- orthorhombic La5NiZn2 intermetallic in Pbam, no. 55: r2SCAN meta-GGA Zn quadrupolar coupling magnitude 9.02 MHz, highest ν_NQR(Zn) 2.71 MHz
- orthorhombic BaCaAuSi3 (barium calcium gold silicide) in Fmmm, no. 69: r2SCAN meta-GGA Ca quadrupolar coupling magnitude 0.677 MHz, highest ν_NQR(Ca) 0.143 MHz
- tetragonal V5MnRu2 intermetallic in I4/mmm, no. 139: r2SCAN meta-GGA Ru quadrupolar coupling magnitude 14.1 MHz, highest ν_NQR(Ru) 4.23 MHz
- orthorhombic MoO2F2 in Cmcm, no. 63: r²SCAN+rVV10 O quadrupolar coupling magnitude 1.42 MHz, highest ν_NQR(O) 0.422 MHz, EFG tensor eigenvalue V_zz for F 9.49 ×10²¹ V/m², η_Q(F) 0.04
- trigonal CuSrAtO6 in P312, no. 149: r²SCAN+U O quadrupolar coupling magnitude 7.80 MHz, highest ν_NQR(O) 2.13 MHz
- trigonal AlRuIrO6 (aluminum ruthenium iridium oxide) in P-31c, no. 163: r2SCAN meta-GGA Ru quadrupolar coupling magnitude 36.5 MHz, highest ν_NQR(Ru) 10.9 MHz, EFG tensor eigenvalue V_zz for O 7.54 ×10²¹ V/m², η_Q(O) 0.58, O quadrupolar coupling magnitude 4.66 MHz, highest ν_NQR(O) 1.32 MHz
- Sr2Pd4GeSi3 in P-4m2: r2SCAN meta-GGA Ge quadrupolar coupling magnitude 51.8 MHz, highest ν_NQR(Ge) 8.64 MHz
- HfGaAl in Cmmm: r2SCAN meta-GGA Ga quadrupolar coupling magnitude 29.7 MHz, highest ν_NQR(Ga) 16.3 MHz